Computed values

| Compound | Symmetry | Case | Functional | Net spin on all the Al atoms [electrons] | Net spin on all the B atoms [electrons] | Net spin on all the N atoms [electrons] |
|---|---|---|---|---|---|---|
| wurtzite AlN | P63mc | B on Al's site next to a vacancy of N, charge +2, spin 1/2, about Cs symmetry | r2SCAN on HSE06 geometries | 0.68 | 0.03 | 0.29 |